[PBEsol+D3(BJ)] Na2BeGeSe4 in I-4, Si substituting for Ge, 1 in 4 (remark: doubtful: it includes the strain energy of another functional's geometry): ΔE_sub = -0.60 eV
[GGA-PBEsol] SrCaAuAl (010) surface in Amm2, no. 38, 6.5 Å film (remark: doubtful): density of states N(E) averaged over approximately EF ± 0.2 eV = 0.914 states/eV per atom
[PET-OMat-S (machine-learned potential)] SnS2 in I4_1/amd, no. 141, Be at the Sn position, 1 in 8: ΔE_sub = 1.36 eV
[LDA] CsTiTeSe in Cc, no. 9 (remark: doubtful: it includes the strain energy of another functional's geometry): heat of formation = -0.98 eV atom⁻¹
[HSE06+D3(BJ)] ordered HfSnS3.5Se0.5 in Pm, no. 6, Al at the Sn position (next to 4 S and 2 Se), 1 in 4: theoretical widest band gap in the vicinity of the Fermi level = 0.449 eV, theoretical gap between the highest occupied and lowest unoccupied levels = 0.000 eV
[OFR2] Fr2Na3Br5 in C2/m: theoretical widest band gap in the vicinity of the Fermi level = 3.936 eV, theoretical gap between the highest occupied and lowest unoccupied levels = 3.936 eV
[r2SCAN+D3(BJ)] SnPt3Se8 in C2/m, no. 12, Sb at the Pt position (site 1 of 2), 1 in 6: ΔE_sub = 1.04 eV
[HSE] MgC2 (110) surface in P4_2/mnm, no. 136, 5.5 Å film: ionization potential = 7.21 eV
[r²SCAN] AgCu2Al4 (100) surface in I4mm, no. 107, 4.1 Å film (remark: doubtful: the cell's symmetry or starting geometry may have kept it from a lower structure): workfunction = 4.25 eV
[r²SCAN] HfZr6C2N5 in Imm2, no. 44, B at the N position (site 4 of 5), 1 in 10: a = 3.280 Å, b lattice parameter = 4.630 Å, unit-cell parameter c = 22.95 Å, doped-site bond distance d_avg, averaged over the 6 nearest neighbours = 2.332 Å, volumetric strain based on volume per atom = 1.394 %
[LDA] UFe4Al8 in C2/m, no. 12, Ge at the Al position (12-fold site), 1 in 16: density of states N(E) averaged over approximately EF ± 0.4 eV = 1.044 states/eV per atom, spin polarisation in the vicinity of the Fermi level = 22.10 %, total spin moment ms of the cell = 11.84 μ_B, maximum local spin moment = 1.257 μ_B
[MACE-MPA-0 (machine-learned potential)] NbW2Mo (110) surface in F-43m, no. 216, 6.7 Å film: specific surface energy = 2.93 J/m²